First-principles data

According to PBEsol, a neutral Si vacancy (site 2 of 4) in Si7C3 (space group I-4m2) (50-atom cell, C-rich) has a formation energy E_f of -3.86 eV.

At the r2SCAN level, the monoclinic Cr₂Sc₂CSi₂(100) surface (space group C2/m) (t_film = 4.2 Å) (remark: doubtful: the cell isn't fully relaxed) shows a total magnetic moment per atom of 1.23 Bohr magnetons per atom.